Calculated properties

At the SevenNet-0 (machine-learned potential) level, V4Co3Ni5Sn4 (P-43m) shows a formation energy from the elements of -0.14 eV/atom. At the DFT (PBE) level, PbAl₂TiO₆ (R32) shows a formation energy from the elements of -2.35 eV/atom. According to DFT (PBE), CsNa₂ (P6₃/mmc) (remark: doubtful: it includes the strain energy of another functional's geometry) has a formation energy from the elements of 0.02 eV/atom. According to WC, NaLiBi₂O₆ (R3) (remark: doubtful: it includes the strain energy of another functional's geometry) has a formation energy from the elements of -1.20 eV/atom.